At the rev-vdW-DF2 level, a layer of atomic O on the Cu(111) surface (5.9 × 10¹⁴ O atoms/cm²) (remark: this method missed its lab check on pure metals) shows a mean adsorption energy per O atom (O taken from gaseous H2O minus H2, negative if exothermic) of 0.73 eV.
At the hybrid DFT (HSE06) level, the point defect V(N) in wurtzite AlN (P6_3mc) (charge -2, spin 1/2, about Cs symmetry, nucleus: Al with 4 N at 1.87 to 1.91 Å, 3.35 Å from the atom with the most spin, mean of 2 alike) (remark: the isotropic part lacks core polarization) shows a smallest-magnitude principal value of the ²⁷Al hyperfine tensor of 11.9 MHz, an intermediate-magnitude principal component of A(²⁷Al) of 12.2 MHz and a ²⁷Al principal hyperfine constant Aii (largest in magnitude) of 14.6 MHz.
At the rev-vdW-DF2//r2SCAN+rVV10 level, bis(ethylcyclopentadienyl)ruthenium adsorbed on a full inhibitor layer of butanethiol (bound by BuSH → C4H9S* + ½ H2; 5.6 per nm²), less one molecule per cell, on bare (100) face of TiN (supercell area of 1.78 nm²) (remark: not checked against measurements; the reference layer relaxed to a lower form) shows a non-dissociative adsorption energy (negative if bound) of -0.56 eV.
At the ωB97M-V//ωB97X-D3(BJ) level, cleavage of free CHClI⁺ into CClI and H with the charge retained on the H fragment (remark: not checked against measurements) shows an E_diss at 0 K of 9.25 eV.
At the DD-PBE0 on HSE06 geometries level, the point defect O(i) in A-type La2O3 (charge -1, spin 1/2, about C2h symmetry, nucleus: La with 8 O at 2.39 to 2.83 Å, 2.69 Å from the atom with the most spin, mean of 2 alike) (remark: this charge is never the stable one; the isotropic part lacks core polarization) shows an isotropic HFCC for lanthanum-139 of -17.6 MHz and an anisotropic HF constant b of ¹³⁹La (defined by A∥ = a + 2b) of 2.76 MHz.
At the RPBE//r2SCAN+rVV10 level, the reaction F* + H* → HF(g) (recombinative desorption) at an atom of a step's edge and the lower terrace's nearest (C-F and Si-H) on otherwise H-passivated 4H-SiC(0001) surface with bilayer-high steps (surface supercell of 2.62 nm²) (remark: r2SCAN+rVV10 missed its lab check on barriers) shows a ΔE‡ of 2.43 eV and a barrier for the back reaction of the adsorbed products of 0.84 eV.
At the DFT (PBEsol) level, H at the Σ3 (111)[1-10] symmetric tilt grain boundary in fcc Ir (one solute atom per 0.77 nm²) (remark: the same calculation in r2SCAN missed its lab check) shows a lowest segregation energy, referenced to an interstitial site in bulk Ir (negative values favour segregation) of 0.00 eV.
According to a collision-limit estimate on CCSD(T)//PBE0-D3(BJ), the gas-phase reaction ZrF4(thf) → ZrF4 + THF (thf: tetrahydrofuran) (remark: not checked against measurements) has an upper limit of log10 k∞ (k∞ in s⁻¹) at 200 °C of 6.4, an upper limit of log10 k∞ (k∞ in s⁻¹) at 300 °C of 8.3 and an upper limit of log10 k∞ (k∞ in s⁻¹) at 400 °C of 9.7.